Zr3Zn4In2 in C2/m, #12, (010)-oriented surface, 6.6 Å film by r2SCAN -> work function φ 4.47 eV
Ba2Pt2In in C2/c, (010) surface, 6.2 Å film by r2SCAN+SOC -> work function φ 2.43 eV